Computed values

Q: What does DSH+SOC give for Cd4SeS3 in Amm2?
A: The calculated bandgap is 2.5 eV.

Task: estimate the r²SCAN result for As$_2$Ba$_2$Sr in P$\bar{3}$m1.
Answer: calculated bandgap 0.7 eV